r2SCAN+U gives triclinic Na$_{3}$CoO$_{3}$ (sodium cobalt oxide) (P$\bar{1}$) an elastic stiffness constant C$_{45}$ of -4.0 GPa, an elastic stiffness constant C$_{46}$ of 0.9 GPa and an elastic stiffness constant C$_{56}$ of 1.0 GPa.

r2SCAN+rVV10 gives monoclinic Sb$_{2}$AsSe (Cm) an elastic stiffness constant C$_{46}$ of -3.2 GPa.

r2SCAN+rVV10 gives monoclinic Ge$_{4}$SiS$_{6}$ (Cc) an elastic stiffness constant C$_{46}$ of -3.3 GPa.

r2SCAN+rVV10 gives PtBi2 (Pbca) an elastic stiffness constant C$_{11}$ of 170 GPa, an elastic stiffness constant C$_{12}$ of 65.2 GPa, an elastic stiffness constant C$_{13}$ of 61.4 GPa, an elastic stiffness constant C$_{22}$ of 150 GPa, an elastic stiffness constant C$_{23}$ of 66.5 GPa and an elastic stiffness constant C$_{33}$ of 155 GPa.

r2SCAN+rVV10 predicts that triclinic Ag$_{2}$Te$_{2}$Se (P$\bar{1}$) has an elastic stiffness constant C$_{45}$ of -7.0 GPa, an elastic stiffness constant C$_{46}$ of 0.5 GPa and an elastic stiffness constant C$_{56}$ of -3.2 GPa.

r2SCAN+rVV10 gives Dy(NO3)3 (P21/c) an elastic stiffness constant C$_{11}$ of 51.4 GPa, an elastic stiffness constant C$_{12}$ of 19.5 GPa, an elastic stiffness constant C$_{13}$ of 14.0 GPa, an elastic stiffness constant C$_{22}$ of 98.5 GPa, an elastic stiffness constant C$_{23}$ of 7.1 GPa and an elastic stiffness constant C$_{33}$ of 48.2 GPa.

DFT (r2SCAN) predicts that orthorhombic Mg-Ti-Zn-In compound MgTiZnIn (Pmmm) has an elastic stiffness constant C$_{44}$ of 60.4 GPa, an elastic stiffness constant C$_{55}$ of 67.1 GPa and an elastic stiffness constant C$_{66}$ of 66.9 GPa.

DFT (r2SCAN) gives cubic MgPtGe (magnesium platinum germanide) (F$\bar{4}$3m) an elastic stiffness constant C$_{11}$ of 146 GPa, an elastic stiffness constant C$_{12}$ of 91.8 GPa and an elastic stiffness constant C$_{44}$ of 33.3 GPa.

DFT (r2SCAN) predicts that hexagonal Ti$_{3}$NiAl$_{3}$Si$_{2}$ (titanium nickel aluminum silicide) (P$\bar{6}$2m) has an elastic stiffness constant C$_{11}$ of 238 GPa, an elastic stiffness constant C$_{12}$ of 95.7 GPa, an elastic stiffness constant C$_{13}$ of 105 GPa, an elastic stiffness constant C$_{33}$ of 194 GPa and an elastic stiffness constant C$_{44}$ of 114 GPa.

DFT (r2SCAN) predicts that orthorhombic Y-Mg-In-Sn compound YMgInSn (Pmmm) has an elastic stiffness constant C$_{44}$ of 35.6 GPa, an elastic stiffness constant C$_{55}$ of 27.6 GPa and an elastic stiffness constant C$_{66}$ of 33.8 GPa.

DFT (r2SCAN) gives monoclinic Nd$_{4}$Rh$_{4}$Ge$_{3}$ (neodymium rhodium germanide) (C2/c) an elastic stiffness constant C$_{11}$ of 163 GPa, an elastic stiffness constant C$_{12}$ of 81.0 GPa, an elastic stiffness constant C$_{13}$ of 85.5 GPa, an elastic stiffness constant C$_{22}$ of 148 GPa, an elastic stiffness constant C$_{23}$ of 85.3 GPa and an elastic stiffness constant C$_{33}$ of 148 GPa.

r2SCAN+rVV10 gives orthorhombic mercury(II) iodide nitrate (Pnma) an elastic stiffness constant C$_{11}$ of 26.7 GPa, an elastic stiffness constant C$_{12}$ of 9.9 GPa, an elastic stiffness constant C$_{13}$ of 15.7 GPa, an elastic stiffness constant C$_{22}$ of 28.5 GPa, an elastic stiffness constant C$_{23}$ of 10.1 GPa and an elastic stiffness constant C$_{33}$ of 17.6 GPa.

DFT (r2SCAN) gives monoclinic KRbCO$_{3}$ (C2/c) (remark: elastically unstable) an elastic stiffness constant C$_{46}$ of -3.7 GPa.

DFT (r2SCAN) predicts that monoclinic MgAgGe$_{2}$O$_{6}$ (C2/c) (remark: elastically unstable) has an elastic stiffness constant C$_{11}$ of 155 GPa, an elastic stiffness constant C$_{12}$ of 61.2 GPa, an elastic stiffness constant C$_{13}$ of 74.5 GPa, an elastic stiffness constant C$_{22}$ of 147 GPa, an elastic stiffness constant C$_{23}$ of 82.0 GPa and an elastic stiffness constant C$_{33}$ of 228 GPa.

DFT (r2SCAN) gives Ba2Cu2ThS5 (C2/m) an elastic stiffness constant C$_{46}$ of 5.0 GPa.

DFT (r2SCAN) predicts that rhombohedral cesium lead fluoride has an elastic stiffness constant C$_{11}$ of 47.4 GPa, an elastic stiffness constant C$_{12}$ of 38.5 GPa, an elastic stiffness constant C$_{13}$ of 23.1 GPa, an elastic stiffness constant C$_{33}$ of 39.8 GPa, an elastic stiffness constant C$_{44}$ of 8.1 GPa and an elastic stiffness constant C$_{14}$ of -0.4 GPa.

DFT (r2SCAN) gives orthorhombic Ca-Zn compound Ca$_{2}$Zn$_{3}$ (Cmcm) an elastic stiffness constant C$_{11}$ of 40.3 GPa, an elastic stiffness constant C$_{12}$ of 28.3 GPa, an elastic stiffness constant C$_{13}$ of 33.5 GPa, an elastic stiffness constant C$_{22}$ of 58.5 GPa, an elastic stiffness constant C$_{23}$ of 40.4 GPa and an elastic stiffness constant C$_{33}$ of 68.8 GPa.

DFT (r2SCAN) predicts that monoclinic Ca-Ni-Zn compound Ca$_{2}$NiZn (P2$_{1}$/m) has an elastic stiffness constant C$_{46}$ of 0.5 GPa.

DFT (r2SCAN) predicts that SrCaB5O9Cl·H2O (P1) has an elastic stiffness constant C$_{11}$ of 201 GPa, an elastic stiffness constant C$_{12}$ of 58.3 GPa, an elastic stiffness constant C$_{13}$ of 47.1 GPa, an elastic stiffness constant C$_{22}$ of 154 GPa, an elastic stiffness constant C$_{23}$ of 41.8 GPa and an elastic stiffness constant C$_{33}$ of 146 GPa.

r2SCAN+U predicts that triclinic V$_{4}$Mo$_{2}$O$_{13}$ (vanadium molybdenum oxide) (P1) has an elastic stiffness constant C$_{45}$ of -1.3 GPa, an elastic stiffness constant C$_{46}$ of -5.4 GPa and an elastic stiffness constant C$_{56}$ of 4.9 GPa.

DFT (r2SCAN) gives Y2Zn7In (P-4m2) an elastic stiffness constant C$_{11}$ of 126 GPa, an elastic stiffness constant C$_{12}$ of 52.1 GPa, an elastic stiffness constant C$_{13}$ of 66.4 GPa, an elastic stiffness constant C$_{33}$ of 121 GPa, an elastic stiffness constant C$_{44}$ of 46.3 GPa and an elastic stiffness constant C$_{66}$ of 39.4 GPa.

DFT (r2SCAN) gives MoHoO4Cl (C2/m, #12) an elastic stiffness constant C$_{11}$ of 158 GPa, an elastic stiffness constant C$_{12}$ of 45.2 GPa, an elastic stiffness constant C$_{13}$ of 70.1 GPa, an elastic stiffness constant C$_{22}$ of 167 GPa, an elastic stiffness constant C$_{23}$ of 29.3 GPa and an elastic stiffness constant C$_{33}$ of 132 GPa.

DFT (r2SCAN) gives monoclinic tetracalcium phosphate (P2$_{1}$) an elastic stiffness constant C$_{44}$ of 37.8 GPa, an elastic stiffness constant C$_{55}$ of 42.7 GPa, an elastic stiffness constant C$_{66}$ of 42.2 GPa, an elastic stiffness constant C$_{15}$ of 1.0 GPa, an elastic stiffness constant C$_{25}$ of 1.8 GPa and an elastic stiffness constant C$_{35}$ of 3.7 GPa.

DFT (r2SCAN) gives orthorhombic Ba-Sr-Ca compound BaSr$_{2}$Ca$_{10}$ (Fmmm) an elastic stiffness constant C$_{11}$ of 25.0 GPa, an elastic stiffness constant C$_{12}$ of 8.1 GPa, an elastic stiffness constant C$_{13}$ of 8.0 GPa, an elastic stiffness constant C$_{22}$ of 23.4 GPa, an elastic stiffness constant C$_{23}$ of 12.5 GPa and an elastic stiffness constant C$_{33}$ of 23.2 GPa.

r2SCAN+U gives triclinic Na$_{3}$MgMn$_{2}$O$_{6}$ (sodium magnesium manganese oxide) (P1) an elastic stiffness constant C$_{45}$ of 0.7 GPa, an elastic stiffness constant C$_{46}$ of 0.6 GPa and an elastic stiffness constant C$_{56}$ of 0.9 GPa.

DFT (r2SCAN) gives orthorhombic Mn$_{4}$AlGe (manganese aluminum germanide) (Pmc2$_{1}$) an elastic stiffness constant C$_{44}$ of 39.4 GPa, an elastic stiffness constant C$_{55}$ of 77.5 GPa and an elastic stiffness constant C$_{66}$ of 85.5 GPa.

DFT (r2SCAN) predicts that monoclinic Ba-Pd-Pt-Ag compound Ba$_{8}$PdPtAg$_{2}$ (P2/m) has an elastic stiffness constant C$_{44}$ of 9.6 GPa, an elastic stiffness constant C$_{55}$ of 10.1 GPa, an elastic stiffness constant C$_{66}$ of 7.9 GPa, an elastic stiffness constant C$_{15}$ of 0.0 GPa, an elastic stiffness constant C$_{25}$ of 1.5 GPa and an elastic stiffness constant C$_{35}$ of -0.4 GPa.

DFT (r2SCAN) predicts that triclinic Pd$_{13}$Se$_{2}$ (palladium selenide) (P$\bar{1}$) has an elastic stiffness constant C$_{24}$ of -4.5 GPa, an elastic stiffness constant C$_{25}$ of 15.8 GPa, an elastic stiffness constant C$_{26}$ of -2.3 GPa, an elastic stiffness constant C$_{34}$ of -5.5 GPa, an elastic stiffness constant C$_{35}$ of -2.5 GPa and an elastic stiffness constant C$_{36}$ of 2.3 GPa.

DFT (r2SCAN) predicts that CuGeF6 (P-1) has an elastic stiffness constant C$_{44}$ of 40.3 GPa, an elastic stiffness constant C$_{55}$ of 41.5 GPa, an elastic stiffness constant C$_{66}$ of 31.0 GPa, an elastic stiffness constant C$_{14}$ of 18.6 GPa, an elastic stiffness constant C$_{15}$ of -3.4 GPa and an elastic stiffness constant C$_{16}$ of 5.7 GPa.

DFT (r2SCAN) gives hexagonal BaAlSi (barium aluminum silicide) (P6$_{3}$/mmc) an elastic stiffness constant C$_{11}$ of 123 GPa, an elastic stiffness constant C$_{12}$ of 31.9 GPa, an elastic stiffness constant C$_{13}$ of 21.7 GPa, an elastic stiffness constant C$_{33}$ of 82.7 GPa and an elastic stiffness constant C$_{44}$ of 37.8 GPa.

DFT (r2SCAN) predicts that BaLaZnRuO6 (P1) has an elastic stiffness constant C$_{24}$ of 12.1 GPa, an elastic stiffness constant C$_{25}$ of 4.5 GPa, an elastic stiffness constant C$_{26}$ of -2.6 GPa, an elastic stiffness constant C$_{34}$ of -12.0 GPa, an elastic stiffness constant C$_{35}$ of -6.2 GPa and an elastic stiffness constant C$_{36}$ of -4.7 GPa.

DFT (r2SCAN) gives CaTaAsO6 (P-31c) an elastic stiffness constant C$_{11}$ of 286 GPa, an elastic stiffness constant C$_{12}$ of 138 GPa, an elastic stiffness constant C$_{13}$ of 60.2 GPa, an elastic stiffness constant C$_{33}$ of 125 GPa, an elastic stiffness constant C$_{44}$ of 47.7 GPa and an elastic stiffness constant C$_{15}$ of 16.7 GPa.